Calculated properties

## Si (elemental silicon), migration of the B<sub>Si</sub>–V<sub>Si</sub> pair, path: the lowest for long-range travel, charge -1
HSE06 results
remark: a rival form or path lies close; the same calculation in r2SCAN missed its lab check
migration volume (positive if pressure raises the barrier): -11.6 Å3
biaxial strain sensitivity of the activation energy for migration, (001) plane, tension positive, signed minimum over orientations: 77 meV/%
strain derivative of the migration barrier for biaxial strain in the (001) plane (tensile positive), maximum over orientations: 113 meV/%
minimum strain derivative of the migration barrier over orientations, uniaxial stress along [110] (tensile strain positive): -86 meV/%
max. dE_m/dε over orientations (uniaxial stress ∥ [110], tensile ε > 0): 192 meV/%